Formula	System	Functional	Remark	Result
melt-quenched amorphous InGaZnO₄ (quench rate 3 K/ps)	O atom (bonded to 1 In and 3 Ga at 1.84 to 2.33 Å), defect-free, quenched sample 8	HSE06 on r²SCAN geometries	such values missed their lab check; a learned potential made the glass	nuclear quadrupole coupling constant C_Q of ¹⁷O 3.62 MHz
a-SiO₂ (4.1 OH/nm²)	reaction Mo(CO)6 → Mo(CO)5* + CO at a full inhibitor layer of pivalic acid (bound by tBuCOOH + OH* → C5H9O2* + H2O; 2.8 per nm²), 1.45 nm² cell, gas at 10 Pa	transition-state theory on rev-vdW-DF2//r²SCAN+rVV10	not checked against measurements; one patch of a glass that a learned potential made; the slab has a lower form; with estimated vibrations	log10 of the net turnover frequency in s⁻¹ at 150 °C, neglecting competing reactions -22.0; log10 of the net turnover frequency in s⁻¹ at 250 °C, neglecting competing reactions -17.9; log10 of the net turnover frequency in s⁻¹ at 350 °C, neglecting competing reactions -15.1